First-principles data

Rb2CdGe [Cmcm], tin on the germanium site (Sn_{Ge}), 1 in 8 | r2SCAN | lattice constant a: 11.06 Å | lattice constant b: 8.408 Å | lattice parameter c: 6.529 Å | mean dopant-site bond length (CN = 2): 2.759 Å | change in cell volume per atom: 1.621 %
WTiO4 [Pmc2_1], (110) surface plane, 7.2 Å film | r2SCAN | ionization potential (IP): 4.70 eV
LaCo2Zn5, (010)-oriented slab, about 7 Å thick (on the ordered crystal's own axes), with Ag for the outermost Zn | TM | vacuum work function: 4.10 eV
W2MoN3 [P-6m2], (11-20) surface plane, 8.5 Å film | PBEsol | mean density of states in a window of roughly ±0.2 eV centred on EF: 0.531 states/eV per atom
LaPtI [P-3m1], sheet, 1 layer | rVV10 | CBM depth below vacuum: 4.13 eV
L12 uranium trialuminide, (111) surface plane, 12.2 Å film | LDA (VWN) (remark: not the ground state; doubtful) | mean density of states in a window of roughly ±0.2 eV centred on EF: 1.914 states/eV per atom | spin polarisation near the Fermi level: 48.80 %
ferric orthophosphate [C222_1], cobalt on the iron site (Co_{Fe}), 1 in 4 | HSE06 (remark: not the ground state) | lattice constant a: 7.405 Å | lattice constant b: 7.435 Å | lattice parameter c: 7.183 Å | mean dopant-site bond length (CN = 4): 1.835 Å | change in cell volume per atom: -2.572 %
Rb2ThSnS4 [P2/m], neutral sulfur vacancy (V_{S}) (next to 1 Sn and 2 Th), 32-atom cell | r2SCAN (remark: doubtful) | theoretical maximum bandgap in the neighbourhood of the Fermi energy: 0.855 eV
FrAuCl3 [I4/mmm], nickel on the gold site (Ni_{Au}) (4-fold site), 1 in 8 | HSEsol | theoretical maximum bandgap in the neighbourhood of the Fermi energy: 0.580 eV | theoretical highest occupied to lowest unoccupied eigenvalue gap: 0.580 eV | total spin magnetic moment of the cell: 1 Bohr magnetons | max. atomic spin moment ms: 1.193 Bohr magnetons
Bi2S2Se [R-3m] | r2SCAN+D4 | harmonic mean of the directional hole effective masses: 0.853 mₑ
Ra2PbTeO6 [Fm-3m], aluminum on the lead site (Al_{Pb}), 1 in 4 | mBEEF (remark: doubtful) | substitution energy E_sub: -0.68 eV
BaPt4Si4 [I4/m], (100) surface plane, 4.2 Å film | PBEsol | surface energy per unit area: 1.27 J m-2
MgAgInS3 [Cm] | r2SCAN | bulk elastic modulus: 59 GPa
Zr6PtIn [Pm-3], neutral platinum vacancy (V_{Pt}), 32-atom cell | r2SCAN+SOC | mean density of states in a window of roughly ±0.4 eV centred on EF: 1.009 states/eV per atom
CrSnO4 [I-4m2] | BEEF-vdW | theoretical bandgap: 0.00 eV
Cd2Hg2SSe3 [Pm], bromine on the sulfur site (Br_{S}), 1 in 4 | PET-OMAD-S (machine-learned potential) | substitution energy E_sub: -0.24 eV